1. barium manganese ruthenium oxide (Ba4MnRuO8) [Cmmm]: r²SCAN+U and HSE06 static dielectric constant ε0 20
2. Ag5(BF4)2F4 [P-1]: r²SCAN and HSE06 static dielectric constant ε0 7
3. CsEuAsS3 [P21/c]: r²SCAN+rVV10 and HSE06 static dielectric constant ε0 10
4. barium molybdenum oxide (Ba5Mo2O10) [Cc]: r²SCAN+U and PBEsol+U static dielectric constant ε0 25
5. strontium dithionate [R3]: r²SCAN and r²SCAN+rVV10 static dielectric constant ε0 4
6. CaLa2Te4 [I-42d]: r²SCAN and r²SCAN+rVV10 static dielectric constant ε0 21
7. MgCdTe2 [Amm2]: r²SCAN and r²SCAN+rVV10 static dielectric constant ε0 8
8. thallium(I) arsenate [P63]: r2SCAN meta-GGA static dielectric constant ε0 12